First-principles data

At the DFT-r2SCAN level, a Ga atom (bonded to 4 O at 1.81 to 1.88 Å) in low-density amorphous InGaZnO4 (5.24 g/cm³) (defect-free, quenched sample 8) (remark: such values missed their lab check; a learned potential made the glass) shows a ⁷¹Ga QCC (C_Q) of 16.1 MHz and an asymmetry parameter of the nuclear quadrupole interaction of 0.40.